Calculated properties

Fe6Co (R-3m, no. 166), (02-21) facet by r²SCAN → surface energy γ 2.72 J/m²
L12 MnPd3, (111) facet by r²SCAN → surface energy γ 1.50 J/m²
Ba4InBi4 (P-43n, no. 218), (100) facet by r²SCAN → surface energy γ 0.36 J/m²
L12 FeNi3 (Pm-3m), (221) surface by r²SCAN → surface energy γ 2.52 J/m²
Sr2Rh2Al (C2/c, no. 15), (11-1) facet by r²SCAN → surface energy γ 0.79 J/m²
TbMgPd (P-62m, no. 189), (11-21) facet by r²SCAN → surface energy γ 1.08 J/m²
ZrW7 (P4/mmm, no. 123), (001) facet by r²SCAN → surface energy γ 3.55 J/m²
Y3HgTe2 (Immm, no. 71), (010) facet by r²SCAN+rVV10 → surface energy γ 0.77 J/m²
Na3Cd2In9 (Immm), (013) surface by r²SCAN+rVV10 → surface energy γ 0.62 J/m²
ZnBeO2 (Pna2_1, no. 33), (320) facet by r²SCAN+rVV10 → surface energy γ 1.50 J/m²
CaTi2SnO6 (Amm2, no. 38), (001) facet by r²SCAN+rVV10 (remark: may be polar) → surface energy γ 1.22 J/m²
TiVP (Pnma), (001) surface by r²SCAN → surface energy γ 2.54 J/m²